Computed values

We ran r²SCAN on an O vacancy near the interface of amorphous HfO2 on amorphous InGa3Zn2O8 (1.0 Å into the amorphous HfO2 from interface 1, at a site bonded to 3 Hf) (remark: one site in one model; one charge is only metastable; the same calculation in HSE06 missed its lab check) and found that its +1/0 CTL referenced to the VBM of amorphous InGa₃Zn₂O₈ is 3.08 eV.
We ran HSE on W substituting for Ga, with H added, near the a-Al₂O₃/a-InGa₃Zn₂O₈ interface (a-InGa₃Zn₂O₈ side of interface 1, d = 0.6 Å) (remark: one site in one model; one charge is only metastable; the passivant doesn't stay bonded at the defect; includes a wider rearrangement of the stack; an unsure charge correction; this method missed its lab check) and found that its +4/+3 CTL referenced to the VBM of amorphous InGa₃Zn₂O₈ is 5.38 eV.